First-principles data

## LuGaO3 (C2/m)
r²SCAN results
electron band mass: 0.36 mₑ

## TiMoAl6 (C2/m), point defect Pb(Mo), 1 out of 6
r²SCAN results
unit-cell parameter a: 9.273 Å
b: 3.857 Å
unit-cell parameter c: 7.679 Å
mean distance between the dopant and its 12 nearest neighbours: 2.941 Å
lattice volume change on a per-atom basis: 2.913 %

## fcc cobalt, point defect Ag(Co), 1 out of 27
r²SCAN results
mean density of states in a window of roughly ±0.4 eV centred on EF: 0.730 states/eV per atom
spin polarisation near the Fermi level: -65.04 %
total magnetization of the cell: 48.36 μ_B
maximum local spin moment: 1.981 μ_B

## silicon carbide (Cm), point defect Sb(Si) (site 3 of 4), 1 out of 16
r²SCAN results
unit-cell parameter a: 11.46 Å
b: 3.112 Å
unit-cell parameter c: 5.118 Å
mean distance between the dopant and its 4 nearest neighbours: 2.180 Å
lattice volume change on a per-atom basis: 2.628 %

## (11-20) Li4AuCuSb2 surface (R3m), 6.8-Å-thick slab
DFT-LDA results
electron affinity χ: 3.60 eV

## TiSi (Cmmm), neutral Si vacancy, 32-atom cell, Ti-rich
GGA-PBE results
E_f: 0.83 eV

## La6In8GaGe (I4/m)
GGA-PBEsol results
density: 7.160 g/cm³
average nearest-neighbour interatomic distance: 2.991 Å
unit-cell parameter a: 8.540 Å
unit-cell parameter c: 12.05 Å
average distance d_avg from Ge to the 6 nearest atoms: 3.052 Å
average distance d_avg from Ga to the 6 nearest atoms: 3.219 Å

## NbReGe4 (C2/m)
MACE-MPA-0 (machine-learned potential) results
Voigt–Reuss–Hill shear modulus: 95.03 GPa
Hill-averaged Young's modulus: 234.6 GPa

## TaNb2N3 (R32)
GGA-PBEsol results
ΔHf: -1.36 eV/atom

## Sb2Se2Te (R3m), point defect Br(Te), 1-in-7 doping, with +2% equibiaxial strain parallel to (0001)
PBE+D3(BJ) results
computed occupied-unoccupied gap: 0.000 eV

## CaAg (Cmcm), point defect Cu(Ag), 1 out of 12
SevenNet-0 (machine-learned potential) results
substitution energy: 0.48 eV

## (110) VPtNi surface (Pmmm), 8.5-Å-thick slab
GGA-PBE results
mean density of states in a window of roughly ±0.2 eV centred on EF: 1.116 states/eV per atom

## GaAlO3 (Cc), point defect N(O) (next to 1 Al and 2 Ga), 1 out of 24
GGA-PBEsol results
total magnetization of the cell: 1 μ_B
maximum local spin moment: 0.568 μ_B

## Ge5SiN8 (Pm), neutral N vacancy (site 6 of 8), 28-atom cell
GGA-PBEsol results
remark: doubtful
total magnetization of the cell: 0.112 μ_B
maximum local spin moment: 0.007 μ_B

## MoNi (P4/nmm)
GGA-PBE results
remark: without LO-TO splitting
highest optical phonon frequency at Γ: 227 cm-1

## zirconium oxide, film with its surfaces parallel to the (100) planes, ca. 9 Å thick, outermost zirconium exchanged for titanium
WC results
electron affinity χ: 4.33 eV